Simulation summary

formula	case	method	remark	result
cyclo[CCHCH(O)CHCH]_ads → cyclo[CCCH(O)CHCH]_ads + H_ads at the ruthenium (10-11) surface	-	RPBE//rev-vdW-DF2	not checked against measurements	reaction energy relative to isolated adsorbed species, without coadsorbate interactions 0.33 eV
MoO2I2(ads) → MoO2I(ads) + I(ads) on Mo(110) at a C precoverage of 8.9 nm⁻²	1.12 nm² of surface per periodic cell	r2SCAN+rVV10//rev-vdW-DF2	the same calculation in rev-vdW-DF2 missed its lab check on clean surfaces' barriers; the surface itself rearranges; the layer rearranges into a higher form than its reference, and a lower one may exist; the layer has a lower arrangement that the search missed; may include a further rebuilding of the surface; the products may have a lower form, or attract; the top lies below the separated reactants or products	reverse Ea relative to isolated adsorbed products -0.04 eV
the 180° domain wall on (21-30) in wurtzite AlN	an IDB* with a kink every 2½ cells, whose step moves those kinks, at -2% biaxial strain across the polar axis	LDA on r2SCAN+rVV10 geometries	not checked against measurements	domain wall formation energy (DWE) 335.4 mJ/m²; activation energy per unit area for moving the entire domain wall one step 241.2 mJ/m²
bond-cleaving attack of HF, accompanied by HCl, on the Si–N bond of the Si3N4 cluster model Si(NH2)3-NH2 in water	3 extra explicit H2O, [preassociated etchant] = 1 M, associative mechanism	ωB97M-V/C-PCM//B3LYP-D4	this method missed its lab check	G(reactant complex) − G(separated reactants) at 25 °C -45.9 kJ/mol; relative Gibbs energy of TS1 (Si-F formation, 25 °C, separated reactants taken as zero) -27.5 kJ/mol; Gibbs energy change from the separated reactants to the first intermediate (adduct) at 25 °C -129.7 kJ/mol; G(INT2, adduct) − G(separated reactants) at 25 °C -126.3 kJ/mol; relative free energy of TS2 at 25 °C (Si-N cleavage, separated reactants taken as zero) -89.9 kJ/mol; product-complex free energy at 25 °C, referenced to the free reactants -170.5 kJ/mol